Within PBEsol + SOC + Boltzmann transport, fcc Ir(111) with one adsorbed Cl atom per cell (102 Å² surface cell) (remark: the same calculation in r2SCAN missed its lab check) is found to have a 1 - p (0 for a specular surface) of 0.639, a resistivity increase due to surface scattering times film thickness, per surface, for thick films of 3.98 μΩ cm nm, a diffuse-scattering cross-section of a single defect of 14.7 Å² and a rise in ρd above the clean-surface value, normalised to one defect per nm² of 0.92 μΩ cm nm.

Within LAK + Boltzmann transport, Pmmn Cu3Al(100) roughened by a half-monolayer strip of its own atoms between two straight steps (steps about 15.4 Å apart, 138 Å² surface cell, with the a axis shorter than b) (remark: the same calculation in r2SCAN missed its lab check on pure metals) is found to have a 1 - p (0 for a specular surface) of 0.427, a one surface's contribution to (ρ − ρ0)d in a thick film, averaged over all current directions of 7.54 μΩ cm nm, a thick-film resistivity increase times thickness per surface for current along [001], parallel to the steps of 5.27 μΩ cm nm and a per-surface coefficient of the 1/thickness term in thick-film resistivity along [010], across the steps of 9.82 μΩ cm nm.

D022 Al3Hf(112) with one adsorbed Cl atom per cell (in-plane cell area 116 Å²) was studied in LAK + Boltzmann transport (remark: the same calculation in r2SCAN missed its lab check on pure metals), where its 1 - p (0 for a specular surface) equals 0.863, its one surface's contribution to (ρ − ρ0)d in a thick film, averaged over all current directions equals 22.82 μΩ cm nm, its thickness-normalized surface resistivity contribution, Δρ·t per surface, thick film, [11-1] current direction equals 27.34 μΩ cm nm, its thickness-normalized surface resistivity contribution, Δρ·t per surface, thick film, [1-10] current direction equals 18.31 μΩ cm nm, its diffuse-scattering cross-section of a single defect equals 16.9 Å² and its rise in ρd above the clean-surface value, normalised to one defect per nm² equals 4.48 μΩ cm nm.

bcc Mo(100) with one surface Mo vacancy per cell (in-plane cell area 159 Å²) was studied in LAK + Boltzmann transport (remark: the same calculation in r2SCAN missed its lab check; the bare face reconstructs in this cell), where its 1 - p (0 for a specular surface) equals 0.740, its resistivity increase due to surface scattering times film thickness, per surface, for thick films equals 9.95 μΩ cm nm, its diffuse-scattering cross-section of a single defect equals 17.0 Å² and its rise in ρd above the clean-surface value, normalised to one defect per nm² equals 2.28 μΩ cm nm.

Within LAK + Boltzmann transport, Al-terminated L12 Al3Sc(100) under a thin melt-quenched SiO2 layer (38×10¹⁴ atoms/cm² in the layer, 2-sample average, 134 Å² lateral cell) (remark: the same calculation in r2SCAN missed its lab check on pure metals; a learned potential made the layer) is found to have a 1 - p (0 for a specular surface) of 0.675 and a resistivity increase due to surface scattering times film thickness, per surface, for thick films of 18.15 μΩ cm nm.

Within r2SCAN + Boltzmann transport, F/Ru₂Al₃(110), Os₂Al₃-type substrate, one adsorbed F atom per cell (in-plane cell area 155 Å²) (remark: this method missed its lab check on pure metals) is found to have a 1 - p (0 for a specular surface) of 0.550, a one surface's contribution to (ρ − ρ0)d in a thick film, averaged over all current directions of 28.00 μΩ cm nm, a thickness-normalized surface resistivity contribution, Δρ·t per surface, thick film, [1-10] current direction of 19.81 μΩ cm nm, a thickness-normalized surface resistivity contribution, Δρ·t per surface, thick film, [001] current direction of 36.17 μΩ cm nm, a diffuse-scattering cross-section of a single defect of 20.4 Å² and a rise in ρd above the clean-surface value, normalised to one defect per nm² of 10.38 μΩ cm nm.

Al-terminated θ-CuAl2(001) roughened by 0.5 monolayer of its own atoms on random lattice sites (mean of 2 samples, 144 Å² surface cell) was studied in PBEsol + Boltzmann transport (remark: the same calculation in r2SCAN missed its lab check on pure metals), where its 1 - p (0 for a specular surface) equals 0.733 and its resistivity increase due to surface scattering times film thickness, per surface, for thick films equals 13.91 μΩ cm nm.

Within r2SCAN + Boltzmann transport, Al-terminated CsCl-type NiAl(100) roughened by 0.25 monolayer of its own atoms on random lattice sites (mean of 2 samples, 131 Å² surface cell) (remark: this method missed its lab check on pure metals) is found to have a 1 - p (0 for a specular surface) of 0.759 and a resistivity increase due to surface scattering times film thickness, per surface, for thick films of 8.64 μΩ cm nm.

Al-terminated C2/m CuAl(001) under a thin melt-quenched TiN layer (layer of 44 atoms per nm², mean of 2 samples, cut with its top layer 0.22 Å above the next (Al) layer, termination variant 1, 146 Å² surface cell, cell with β = 125°) was studied in r2SCAN + Boltzmann transport (remark: this method missed its lab check on pure metals; a learned potential made the layer; the bare face reconstructs in this cell; so thin a layer can crystallize, which makes the result depend on the cell), where its 1 - p (0 for a specular surface) equals 0.813, its one surface's contribution to (ρ − ρ0)d in a thick film, averaged over all current directions equals 19.07 μΩ cm nm, its thickness-normalized surface resistivity contribution, Δρ·t per surface, thick film, [010] current direction equals 14.96 μΩ cm nm and its thickness-normalized surface resistivity contribution, Δρ·t per surface, thick film, [100] current direction equals 23.17 μΩ cm nm.

bcc W(110) with 15.8 × 10¹⁴ atoms/cm² of randomly deposited O after a post-deposition anneal (2-sample average, 114 Å² lateral cell) was studied in r2SCAN + Boltzmann transport (remark: this method missed its lab check), where its 1 - p (0 for a specular surface) equals 0.506, its one surface's contribution to (ρ − ρ0)d in a thick film, averaged over all current directions equals 7.36 μΩ cm nm, its thickness-normalized surface resistivity contribution, Δρ·t per surface, thick film, [001] current direction equals 9.86 μΩ cm nm and its thickness-normalized surface resistivity contribution, Δρ·t per surface, thick film, [1-10] current direction equals 4.87 μΩ cm nm.

Within r2SCAN + Boltzmann transport, MnP-structure NiSi(001) (Si-terminated) with one C_ads per cell (as-cut spacing of 0.59 Å from the top layer to the (Ni) layer below, A = 103 Å² per surface cell) (remark: this method missed its lab check on pure metals; the bare face reconstructs in this cell) is found to have a 1 - p (0 for a specular surface) of 0.643, a one surface's contribution to (ρ − ρ0)d in a thick film, averaged over all current directions of 11.36 μΩ cm nm, a thickness-normalized surface resistivity contribution, Δρ·t per surface, thick film, [010] current direction of 14.83 μΩ cm nm, a thickness-normalized surface resistivity contribution, Δρ·t per surface, thick film, [100] current direction of 7.88 μΩ cm nm, a diffuse-scattering cross-section of a single defect of 22.2 Å² and a rise in ρd above the clean-surface value, normalised to one defect per nm² of 3.92 μΩ cm nm.

D513 Ni2Al3(11-20) with one adsorbed N atom per cell (in-plane cell area 135 Å²) was studied in r2SCAN + Boltzmann transport (remark: this method missed its lab check on pure metals), where its 1 - p (0 for a specular surface) equals 0.431, its one surface's contribution to (ρ − ρ0)d in a thick film, averaged over all current directions equals 13.10 μΩ cm nm, its thickness-normalized surface resistivity contribution, Δρ·t per surface, thick film, [0001] current direction equals 15.21 μΩ cm nm, its thickness-normalized surface resistivity contribution, Δρ·t per surface, thick film, [1-100] current direction equals 10.98 μΩ cm nm, its diffuse-scattering cross-section of a single defect equals 46.8 Å² and its rise in ρd above the clean-surface value, normalised to one defect per nm² equals 14.24 μΩ cm nm.

Within LAK + Boltzmann transport, Al-terminated θ-CuAl2(110) under a thin melt-quenched TaN layer (layer of 44 atoms per nm², mean of 2 samples, cut with its top layer 1.35 Å above the next (Al) layer, termination variant 1, 163 Å² surface cell) (remark: the same calculation in r2SCAN missed its lab check on pure metals; a learned potential made the layer) is found to have a 1 - p (0 for a specular surface) of 0.821, a one surface's contribution to (ρ − ρ0)d in a thick film, averaged over all current directions of 11.04 μΩ cm nm, a thickness-normalized surface resistivity contribution, Δρ·t per surface, thick film, [001] current direction of 10.31 μΩ cm nm and a thickness-normalized surface resistivity contribution, Δρ·t per surface, thick film, [1-10] current direction of 11.76 μΩ cm nm.

a rough surface formed by placing 0.75 ML of RuAl atoms on randomly chosen lattice sites atop CsCl-structure RuAl(110) (2-sample average, 101 Å² lateral cell) was studied in r2SCAN + Boltzmann transport (remark: this method missed its lab check on pure metals), where its 1 - p (0 for a specular surface) equals 0.804, its one surface's contribution to (ρ − ρ0)d in a thick film, averaged over all current directions equals 8.77 μΩ cm nm, its thickness-normalized surface resistivity contribution, Δρ·t per surface, thick film, [001] current direction equals 5.02 μΩ cm nm and its thickness-normalized surface resistivity contribution, Δρ·t per surface, thick film, [1-10] current direction equals 12.52 μΩ cm nm.

H/PtSi(010), MnP-type substrate, one adsorbed H atom per cell (in-plane cell area 134 Å²) was studied in PBEsol + Boltzmann transport (remark: the same calculation in r2SCAN missed its lab check on pure metals), where its 1 - p (0 for a specular surface) equals 0.545, its one surface's contribution to (ρ − ρ0)d in a thick film, averaged over all current directions equals 16.30 μΩ cm nm, its thickness-normalized surface resistivity contribution, Δρ·t per surface, thick film, [100] current direction equals 18.03 μΩ cm nm, its thickness-normalized surface resistivity contribution, Δρ·t per surface, thick film, [001] current direction equals 14.65 μΩ cm nm, its diffuse-scattering cross-section of a single defect equals 33.7 Å² and its rise in ρd above the clean-surface value, normalised to one defect per nm² equals 10.08 μΩ cm nm.

Within LAK + Boltzmann transport, fcc Rh(100) under a thin melt-quenched Ta layer (layer of 26 atoms per nm², mean of 2 samples, 116 Å² surface cell) (remark: the same calculation in r2SCAN missed its lab check; a learned potential made the layer; so thin a layer can crystallize, which makes the result depend on the cell) is found to have a 1 - p (0 for a specular surface) of 0.761 and a resistivity increase due to surface scattering times film thickness, per surface, for thick films of 5.02 μΩ cm nm.